DFT results

Within PET-OMAD-S (machine-learned potential), Ga2AlAsTe3 in Cm is found to have a formation energy of -0.31 eV per atom.

orthorhombic LaAuZn2Al in Imm2, No. 44 was studied in OFR2, where its mean density of states in a window of roughly ±0.2 eV centred on EF equals 0.583 states/eV per atom.

Within PET-OMat-S (machine-learned potential), tetragonal CoIrAg in I4mm, No. 107 (remark: without LO-TO splitting) is found to have a highest Γ-point phonon frequency of 239 cm-1.

tetragonal InAlP2 in P-4m2, No. 115 ((100) plane strained biaxially by +3%) was studied in GFN1-xTB (tight binding), where its energy difference ΔE with respect to the unstrained lattice equals 15.84 meV per atom and its mean in-plane stress σ∥ (positive = tensile) equals 3.497 GPa.